First-principles data

| formula | system | functional | remark | result |
|---|---|---|---|---|
| Gd-doped polar orthorhombic Hf$_{0.5}$Zr$_{0.5}$O$_2$ (Pca2₁) with Gd on 12.5% of cation sites and charge-compensating vacancies on 3.12% of O sites | coherently strained (001) film, -2% biaxial, disorder represented by one Hf$_{14}$Zr$_{14}$Gd$_4$O$_{62}$ quasirandom cell, single ferroelectric domain, 1-axis long, 3-axis parallel to the fluorite-referenced polarization | r2SCAN+rVV10 | - | clamped-ion piezoelectric constant e33 0.54 C/m²; internal-strain part of the piezoelectric constant e33 -0.99 C/m²; clamped-ion elastic constant C33 443 GPa |
| wurtzite AlN co-doped with Mg (8.33% of cation sites) and Zr (8.33% of cation sites) | (0001)-oriented film at +2% biaxial strain, single Al$_{40}$Mg$_4$Zr$_4$N$_{48}$ special quasirandom structure, monodomain | r2SCAN+rVV10 | - | clamped-ion piezoelectric constant e33 -0.34 C/m²; internal-strain part of the piezoelectric constant e33 2.78 C/m²; clamped-ion elastic constant C33 393 GPa |
| O-deficient orthorhombic Pca2_1 HfO$_2$ with uncompensated vacancies on 3.12% of the O sites | monodomain (001) film under +2% biaxial epitaxial strain, Hf$_{32}$O$_{62}$ cell, long axis along 1, polarization (relative to fluorite) along 3 | r2SCAN+rVV10 | - | clamped-ion piezoelectric constant e33 0.58 C/m²; internal-strain part of the piezoelectric constant e33 -2.81 C/m²; clamped-ion elastic constant C33 419 GPa |
| polar orthorhombic HfO$_2$ (space group Pca2₁) | (001) film with ε$_{xx}$ = ε$_{yy}$ = +2% in the film plane, monodomain, index 1 for the long axis, index 3 for the polarization direction relative to fluorite | r2SCAN+rVV10 | - | clamped-ion piezoelectric constant e33 0.58 C/m²; internal-strain part of the piezoelectric constant e33 -2.61 C/m²; clamped-ion elastic constant C33 436 GPa |
| wurtzite Al$_{0.75}$Sc$_{0.25}$N doped with 8.33% La on the cation sites | (0001)-oriented film at -3% biaxial strain, single Al$_{32}$Sc$_{12}$La$_4$N$_{48}$ special quasirandom structure, monodomain | r2SCAN+rVV10 | - | clamped-ion piezoelectric constant e33 -0.73 C/m²; internal-strain part of the piezoelectric constant e33 2.44 C/m²; clamped-ion elastic constant C33 401 GPa |
| polar o-ZrO$_2$ co-doped with cation-site Ta (3.12%) and anion-site N (1.56%) | zero stress, single Zr$_{31}$TaO$_{63}$N SQS, single domain, axis 1 ∥ long axis, axis 3 ∥ P (fluorite reference) | r2SCAN+rVV10 | - | clamped-ion piezoelectric constant e33 0.66 C/m²; internal-strain part of the piezoelectric constant e33 -2.28 C/m²; clamped-ion elastic constant C33 427 GPa |
| Y-doped polar orthorhombic Hf$_{0.5}$Zr$_{0.5}$O$_2$ (Pca2₁) with Y on 6.25% of cation sites and charge-compensating vacancies on 1.56% of O sites | coherently strained (001) film, -3% biaxial, disorder represented by one Hf$_{15}$Zr$_{15}$Y$_2$O$_{63}$ quasirandom cell, single ferroelectric domain, 1-axis long, 3-axis parallel to the fluorite-referenced polarization | r2SCAN+rVV10 | functionals disagree widely | clamped-ion piezoelectric constant e33 0.66 C/m²; internal-strain part of the piezoelectric constant e33 -1.29 C/m² |
| wurtzite GaN doped with 25% Y on the cation sites | cell and ions relaxed to zero stress, one Ga$_{36}$Y$_{12}$N$_{48}$ SQS cell, single ferroelectric domain | r2SCAN+rVV10 | - | clamped-ion piezoelectric constant e33 -0.82 C/m²; internal-strain part of the piezoelectric constant e33 2.48 C/m²; clamped-ion elastic constant C33 361 GPa |
| polar o-HfO$_2$ co-doped with cation-site Y (6.25%) and anion-site F (3.12%) | zero stress, single Hf$_{30}$Y$_2$O$_{62}$F$_2$ SQS, single domain, axis 1 ∥ long axis, axis 3 ∥ P (fluorite reference) | r2SCAN+rVV10 | - | clamped-ion piezoelectric constant e33 0.58 C/m²; internal-strain part of the piezoelectric constant e33 -1.95 C/m²; clamped-ion elastic constant C33 441 GPa |
| wurtzite GaN doped with 16.7% Sc on the cation sites | (0001)-oriented film at 0% biaxial strain, single Ga$_{40}$Sc$_8$N$_{48}$ special quasirandom structure, monodomain | r2SCAN+rVV10 | - | clamped-ion piezoelectric constant e33 -0.89 C/m²; internal-strain part of the piezoelectric constant e33 2.10 C/m²; clamped-ion elastic constant C33 408 GPa |
| polar orthorhombic (Pca21) HfO2 with La on 12.5% of the cation sites and Ta on 12.5% of the cation sites | stress-free, one quasi-random Hf24La4Ta4O64 cell, single domain, axis 1 the long one and 3 along the polarization as counted from fluorite | r2SCAN+rVV10 | the polar phase is strongly distorted | clamped-ion piezoelectric constant e33 0.45 C/m²; internal-strain part of the piezoelectric constant e33 -3.16 C/m²; clamped-ion elastic constant C33 440 GPa |
| Gd-doped polar orthorhombic Hf$_{0.5}$Zr$_{0.5}$O$_2$ (Pca2₁) with Gd on 6.25% of cation sites and charge-compensating vacancies on 1.56% of O sites | coherently strained (111) film, +2% biaxial, disorder represented by one Hf$_{15}$Zr$_{15}$Gd$_2$O$_{63}$ quasirandom cell, single ferroelectric domain, 1-axis long, 3-axis parallel to the fluorite-referenced polarization | r2SCAN+rVV10 | - | clamped-ion piezoelectric constant e33 0.57 C/m²; internal-strain part of the piezoelectric constant e33 -2.05 C/m²; clamped-ion elastic constant C33 411 GPa |
| polar orthorhombic (Pca21) HfO$_2$ with Al on 6.25% of the cation sites and Ta on 6.25% of the cation sites | zero stress, single Hf$_{28}$Al$_2$Ta$_2$O$_{64}$ SQS, single domain, axis 1 ∥ long axis, axis 3 ∥ P (fluorite reference) | r2SCAN+rVV10 | - | clamped-ion piezoelectric constant e33 0.59 C/m²; internal-strain part of the piezoelectric constant e33 -2.16 C/m²; clamped-ion elastic constant C33 464 GPa |
| wurtzite AlN doped with 25% Gd on the cation sites | cell and ions relaxed to zero stress, one Al$_{36}$Gd$_{12}$N$_{48}$ SQS cell, single ferroelectric domain | r2SCAN+rVV10 | - | clamped-ion piezoelectric constant e33 -0.56 C/m²; internal-strain part of the piezoelectric constant e33 2.26 C/m²; clamped-ion elastic constant C33 385 GPa |
| wurtzite AlN with Ca on 12.5% of the cation sites and Hf on 12.5% of the cation sites | stress-free, one quasi-random Al36Ca6Hf6N48 cell, single domain | r2SCAN+rVV10 | - | clamped-ion piezoelectric constant e33 -0.46 C/m²; internal-strain part of the piezoelectric constant e33 2.40 C/m²; clamped-ion elastic constant C33 396 GPa |
| La-doped polar orthorhombic Hf$_{0.5}$Zr$_{0.5}$O$_2$ (Pca2₁) with La on 12.5% of cation sites and charge-compensating vacancies on 3.12% of O sites | coherently strained (111) film, 0% biaxial, disorder represented by one Hf$_{14}$Zr$_{14}$La$_4$O$_{62}$ quasirandom cell, single ferroelectric domain, 1-axis long, 3-axis parallel to the fluorite-referenced polarization | r2SCAN+rVV10 | functionals disagree widely | clamped-ion piezoelectric constant e33 0.46 C/m²; internal-strain part of the piezoelectric constant e33 -0.28 C/m² |
| O-deficient orthorhombic Pca2_1 ZrO$_2$ with uncompensated vacancies on 3.12% of the O sites | monodomain (001) film under -2% biaxial epitaxial strain, Zr$_{32}$O$_{62}$ cell, long axis along 1, polarization (relative to fluorite) along 3 | r2SCAN+rVV10 | - | clamped-ion piezoelectric constant e33 0.71 C/m²; internal-strain part of the piezoelectric constant e33 -2.14 C/m²; clamped-ion elastic constant C33 419 GPa |
| wurtzite ZnO doped with Si (4.17% of cation sites), charge-compensated by cation vacancies (4.17% of cation sites) | cell and ions relaxed to zero stress, one Zn$_{44}$Si$_2$O$_{48}$ SQS cell, single ferroelectric domain | r2SCAN+rVV10 | - | clamped-ion piezoelectric constant e33 -0.64 C/m²; internal-strain part of the piezoelectric constant e33 1.90 C/m²; clamped-ion elastic constant C33 315 GPa |
| polar orthorhombic (Pca21) ZrO2 with V on 12.5% of the cation sites and N on 6.25% of the anion sites | stress-free, one quasi-random Zr28V4O60N4 cell, single domain, axis 1 the long one and 3 along the polarization as counted from fluorite | r2SCAN+rVV10 | the polar phase is strongly distorted; a more distorted form of the stress-free polar phase is lower | clamped-ion piezoelectric constant e33 0.52 C/m²; internal-strain part of the piezoelectric constant e33 -2.18 C/m²; clamped-ion elastic constant C33 435 GPa |
| wurtzite Ga$_{0.75}$Sc$_{0.25}$N doped with 33.3% Al on the cation sites | cell and ions relaxed to zero stress, one Ga$_{20}$Al$_{16}$Sc$_{12}$N$_{48}$ SQS cell, single ferroelectric domain | r2SCAN+rVV10 | - | clamped-ion piezoelectric constant e33 -0.73 C/m²; internal-strain part of the piezoelectric constant e33 2.56 C/m²; clamped-ion elastic constant C33 387 GPa |
| wurtzite GaN doped with 8.33% La on the cation sites | (0001)-oriented film at +1% biaxial strain, single Ga$_{44}$La$_4$N$_{48}$ special quasirandom structure, monodomain | r2SCAN+rVV10 | - | clamped-ion piezoelectric constant e33 -0.89 C/m²; internal-strain part of the piezoelectric constant e33 1.93 C/m²; clamped-ion elastic constant C33 400 GPa |
| wurtzite Al0.75Sc0.25N with B on 8.33% of the cation sites | (0001) film at -1% biaxial strain, one quasi-random Al32Sc12B4N48 cell, single domain | r2SCAN+rVV10 | - | clamped-ion piezoelectric constant e33 -0.59 C/m²; internal-strain part of the piezoelectric constant e33 2.55 C/m²; clamped-ion elastic constant C33 429 GPa |
| wurtzite AlN co-doped with Mg (4.17% of cation sites) and Sn (4.17% of cation sites) | cell and ions relaxed to zero stress, one Al$_{44}$Mg$_2$Sn$_2$N$_{48}$ SQS cell, single ferroelectric domain | r2SCAN+rVV10 | - | clamped-ion piezoelectric constant e33 -0.43 C/m²; internal-strain part of the piezoelectric constant e33 1.96 C/m²; clamped-ion elastic constant C33 460 GPa |
| polar o-HfO$_2$ co-doped with cation-site Nb (3.12%) and anion-site N (1.56%) | zero stress, single Hf$_{31}$NbO$_{63}$N SQS, single domain, axis 1 ∥ long axis, axis 3 ∥ P (fluorite reference) | r2SCAN+rVV10 | - | clamped-ion piezoelectric constant e33 0.63 C/m²; internal-strain part of the piezoelectric constant e33 -2.01 C/m²; clamped-ion elastic constant C33 457 GPa |
| Ca-doped polar orthorhombic Hf$_{0.5}$Zr$_{0.5}$O$_2$ (Pca2₁) with Ca on 6.25% of cation sites and charge-compensating vacancies on 3.12% of O sites | coherently strained (001) film, 0% biaxial, disorder represented by one Hf$_{15}$Zr$_{15}$Ca$_2$O$_{62}$ quasirandom cell, single ferroelectric domain, 1-axis long, 3-axis parallel to the fluorite-referenced polarization | r2SCAN+rVV10 | - | clamped-ion piezoelectric constant e33 0.55 C/m²; internal-strain part of the piezoelectric constant e33 -1.75 C/m²; clamped-ion elastic constant C33 420 GPa |
| Sr-doped polar orthorhombic Hf$_{0.5}$Zr$_{0.5}$O$_2$ (Pca2₁) with Sr on 6.25% of cation sites and charge-compensating vacancies on 3.12% of O sites | zero stress, single Hf$_{15}$Zr$_{15}$Sr$_2$O$_{62}$ SQS, single domain, axis 1 ∥ long axis, axis 3 ∥ P (fluorite reference) | r2SCAN+rVV10 | - | clamped-ion piezoelectric constant e33 0.54 C/m²; internal-strain part of the piezoelectric constant e33 -2.01 C/m²; clamped-ion elastic constant C33 413 GPa |
| wurtzite GaN doped with 4.17% Dy on the cation sites | cell and ions relaxed to zero stress, one Ga$_{46}$Dy$_2$N$_{48}$ SQS cell, single ferroelectric domain | r2SCAN+rVV10 | - | clamped-ion piezoelectric constant e33 -0.88 C/m²; internal-strain part of the piezoelectric constant e33 1.76 C/m²; clamped-ion elastic constant C33 445 GPa |
| wurtzite-structure AlN with an overall cation-site In fraction of 8.33% and the dopants placed only in every other basal plane | unstrained single-domain Al$_{44}$In$_4$N$_{48}$ supercell | r2SCAN+rVV10 | - | clamped-ion piezoelectric constant e33 -0.48 C/m²; internal-strain part of the piezoelectric constant e33 1.90 C/m²; clamped-ion elastic constant C33 463 GPa |
| wurtzite AlN co-doped with Mg (8.33% of cation sites) and Hf (8.33% of cation sites) | (0001)-oriented film at -3% biaxial strain, single Al$_{40}$Mg$_4$Hf$_4$N$_{48}$ special quasirandom structure, monodomain | r2SCAN+rVV10 | - | clamped-ion piezoelectric constant e33 -0.60 C/m²; internal-strain part of the piezoelectric constant e33 1.89 C/m²; clamped-ion elastic constant C33 491 GPa |
| polar orthorhombic (Pca21) ZrO$_2$ with Ca on 6.25% of the cation sites and W on 6.25% of the cation sites | zero stress, single Zr$_{28}$Ca$_2$W$_2$O$_{64}$ SQS, single domain, axis 1 ∥ long axis, axis 3 ∥ P (fluorite reference) | r2SCAN+rVV10 | - | clamped-ion piezoelectric constant e33 0.64 C/m²; internal-strain part of the piezoelectric constant e33 -2.46 C/m²; clamped-ion elastic constant C33 422 GPa |
| polar orthorhombic (Pca21) Hf$_{0.5}$Zr$_{0.5}$O$_2$ with Ti on 18.8% of the cation sites | zero stress, single Hf$_{13}$Zr$_{13}$Ti$_6$O$_{64}$ SQS, single domain, axis 1 ∥ long axis, axis 3 ∥ P (fluorite reference) | r2SCAN+rVV10 | - | clamped-ion piezoelectric constant e33 0.66 C/m²; internal-strain part of the piezoelectric constant e33 -3.36 C/m²; clamped-ion elastic constant C33 442 GPa |
| Ba-doped polar orthorhombic Hf$_{0.5}$Zr$_{0.5}$O$_2$ (Pca2₁) with Ba on 3.12% of cation sites and charge-compensating vacancies on 1.56% of O sites | coherently strained (001) film, 0% biaxial, disorder represented by one Zr$_{16}$Hf$_{15}$BaO$_{63}$ quasirandom cell, single ferroelectric domain, 1-axis long, 3-axis parallel to the fluorite-referenced polarization | r2SCAN+rVV10 | - | clamped-ion piezoelectric constant e33 0.60 C/m²; internal-strain part of the piezoelectric constant e33 -2.11 C/m²; clamped-ion elastic constant C33 422 GPa |